Q: What does ωB97M-V/SMD//B3LYP-D4 give for the aqueous cleavage of the Si-N bond of Si(NH2)2(OH)-NHSiH3 (a cluster model of silicon nitride) by water (2 further explicit waters, in pure water, associative path) (remark: this method missed its lab check)?
A: The relative Gibbs energy of TS4 (Si-N bond breaking, 25 °C, separated reactants set to zero) is 34.9 kJ/mol and the ΔG(separated reactants → product complex) at 25 °C is -32.0 kJ/mol.